* hexagonal YMoGe3 (P6_3/mmc): r2SCAN elastic modulus c11 181 GPa, elastic modulus c12 120 GPa, elastic modulus c13 77.2 GPa, elastic modulus c33 197 GPa, elastic modulus c44 66.1 GPa
* LaNpO4(OH)2 (P-1): r2SCAN principal component of the electric field gradient at the lanthanum site -12.7 ×10²¹ V/m², asymmetry parameter of the electric field gradient at La 0.86, La quadrupolar coupling constant C_Q (absolute value) 63.1 MHz, max. NQR freq. (La) 12.4 MHz, principal component of the electric field gradient at the neptunium site -65.3 ×10²¹ V/m², asymmetry parameter of the electric field gradient at Np 0.37
* Sc3As (Pnma): r2SCAN principal component of the electric field gradient at the arsenic site -5.02 ×10²¹ V/m², asymmetry parameter of the electric field gradient at As 0.14, As quadrupolar coupling constant C_Q (absolute value) 37.7 MHz, max. NQR freq. (As) 18.9 MHz
* Ir4Sn3Ge (Pm): r2SCAN colour parameter L* 77, a* (CIELAB colour) 0.00, CIELAB b* (+ yellow, − blue) 3, colour coordinate C* (CIELAB) 3
* Pd6PtSn12 (R-3): r2SCAN Fermi-level density of states 0.37 per eV per atom
* CuGaS2 (Pmn21): r2SCAN elastic modulus c11 129 GPa, elastic modulus c12 36.8 GPa, elastic modulus c13 65.6 GPa, elastic modulus c22 137 GPa, elastic modulus c23 62.3 GPa, elastic modulus c33 107 GPa
* cubic Fr2NaTbBr6 (Fm-3m): r²SCAN+rVV10 electron density-of-states effective mass 4.2 m₀, effective density of states in the conduction band at 300 K 2.1e+20 cm⁻³, energy distance from the lowest conduction band to the next 0.00 eV, hole effective mass 1.9 m₀, m*_DOS,h 7.4 m₀, effective density of states in the valence band at 300 K 5e+20 cm⁻³
* monoclinic VPd4Pt (P2/m): r2SCAN NN V–Pd separation 2.69 Å, NN Pd–Pt separation 2.71 Å
* cubic Co3Al (Fm-3m): r2SCAN Fermi-level density of states 0.68 per eV per atom
* Ti3AlC (Cmcm): r2SCAN average Bader volume of Ti 11.5 Å3, average Bader volume of Al 23.4 Å3, average Bader volume of C 13.7 Å3
* Ta4GaGeC2 (P-6m2): r2SCAN atomic volume 14.2 Å^3/atom
* tetragonal Ca2ZrPt4Ga3 (P-4m2): r2SCAN ε_1 at 633 nm -5.2, imaginary part of the dielectric function at 633 nm 16
* orthorhombic W5Al (Cmmm): r2SCAN unscreened Drude plasma energy 4.02 eV, lowest bare plasma energy over all polarisations 3.23 eV, solar absorptance at zero transmittance 41 %, daylight transmittance of a 10 nm film 13 %, hyperbolic window width 0.00 eV, mean imaginary part of the interband dielectric function from 800 to 2500 nm 41
* orthorhombic Ti4Mo3Pd (Pmmm): r2SCAN elastic modulus c11 254 GPa, elastic modulus c12 137 GPa, elastic modulus c13 143 GPa, elastic modulus c22 242 GPa, elastic modulus c23 151 GPa, elastic modulus c33 260 GPa
* tetragonal PdPt2Zn (P4/mmm): r2SCAN NN Pt–Zn separation 2.65 Å, nearest-neighbour Pd–Pd distance 2.78 Å
* monoclinic Rb2Li2ThS4 (C2/m): r²SCAN+rVV10 m_e* along b 0.67 m₀, effective electron mass in the c direction 0.67 m₀, electron effective mass m* parallel to the reciprocal axis a* 21 m₀
* hexagonal IrIn6Ge2 (P-62m): r2SCAN formation enthalpy -0.03 eV/atom
* Sr2Pd4BiSb3 (P-4m2): r2SCAN mass per unit volume 8.15 g/cc
* tetragonal PuIn (P4/mmm): r2SCAN mean Bader charge on plutonium atoms 0.71 e, mean Bader charge on indium atoms -0.71 e
* tetragonal ScMnCu4Ga2 (P4/mmm): r2SCAN unscreened Drude plasma energy 4.87 eV, lowest bare plasma energy over all polarisations 4.47 eV, lowest plasmon frequency 14.40 eV, plasmonic figure of merit −ε′/ε″ at 633 nm 0.31, solar absorptance at zero transmittance 44 %, daylight transmittance of a 10 nm film 32 %
* orthorhombic LaMg2InSn (Cmcm): r2SCAN unscreened Drude plasma energy 3.13 eV, lowest bare plasma energy over all polarisations 2.94 eV, lowest plasmon frequency 12.04 eV, plasmonic figure of merit −ε′/ε″ at 633 nm 0.37, solar absorptance at zero transmittance 36 %, daylight transmittance of a 10 nm film 20 %
* omega-hafnium metal: r2SCAN Hf 5d PDOS at E_F (states/eV/Hf atom) 0.54
* orthorhombic Cs2RbMgI5 (Immm): r²SCAN+rVV10 hole effective mass along the b axis 0.47 m₀, hole effective mass along the a axis 28 m₀
* monoclinic FeIr2Ge4 (C2/m): r2SCAN theoretical E_g (with SOC) 0.00 eV